Simulation summary

## wolframite-type indium niobate
r²SCAN results
relative In-s weight at the conduction band edge: 25.1 %

## HfZr2O in Pnna
Meep, on r2SCAN+rVV10 results
contrast of the reticle's dense line/space pattern: 94.5 %
mask's best-focus shift between two pitches: 9.0 nm

## hexagonal Pb1 Pd1 Y1 in P-62m
r²SCAN results
V/N: 23 A^3/atom

## cubic Tl3TaSe4 (thallium tantalum selenide) in I-43m
r2SCAN, on the structure from HSEsol results
optical relative permittivity at the r²SCAN level: 7.31